Simulation summary

| formula | symmetry | theory | excess of the least direct gap over the band gap by DD-r2SCANH [eV] |
|---|---|---|---|
| Ba2Sn3O8 | C2/m | DD-r²SCANH with spin-orbit coupling | 0.54 |
| Si12B13O24N13 | P-6 | DD-r²SCANH | 0.59 |
| ZnSeO3 | Pbca | DD-r²SCANH with spin-orbit coupling | 0.02 |
| AlBe$_3$CuO$_5$ | R$\bar{3}$m | DD-r²SCANH with spin-orbit coupling | 0.06 |
| Ba$_{10}$O$_{26}$P$_6$ | P$\bar{1}$ | DD-r²SCANH with spin-orbit coupling | 0.02 |
| Cu$_{10}$Li$_{12}$Te$_{11}$ | C2 | DD-r²SCANH with spin-orbit coupling | 0.19 |
| Si$_5$As$_6$O$_{25}$ | P$\bar{1}$ | DD-r²SCANH with spin-orbit coupling | 0.00 |
| CuLuTeSe | P3m1 | DD-r²SCANH with spin-orbit coupling | 0.93 |
| ZnHgO$_2$ | R$\bar{3}$m | DD-r²SCANH with spin-orbit coupling | 0.05 |
| Hg6SiAs2S2F6 | P3m1 | DD-r²SCANH with spin-orbit coupling | 0.00 |
| Ra2ZnTeO6 | Fm-3m | DD-r²SCANH with spin-orbit coupling | 0.04 |
| AuNa$_3$O$_2$ | Ibam | DD-r²SCANH with spin-orbit coupling | 0.15 |
| orthorhombic CaGe$_2$O$_5$ | - | DD-r²SCANH with spin-orbit coupling | 0.00 |
| Ga$_2$ZnCu$_3$Si$_5$AsP$_{12}$ | P1 | DD-r²SCANH with spin-orbit coupling | 0.04 |
| CaLaAl3O7 | P21 | DD-r²SCANH with spin-orbit coupling | 0.17 |
| barium tetrafluorobromate | I$\bar{4}$ | DD-r²SCANH with spin-orbit coupling | 0.03 |